Simulation summary

Crystal, Symmetry, Theory, Density [g/cm³], Cohesive energy [eV/atom], States at Fermi level [per eV per atom]
LaMoSiH, P4/nmm, r2SCAN, 6.21, 4.74, 0.41